Calculated properties

Compound, Symmetry, System, Method, Remark, Surface energy [J/m²]
AuNiSn, I4/mmm, "(001) surface, 12.5 Å film", DFT (LDA), doubtful: it includes the strain energy of another functional's geometry, 0.99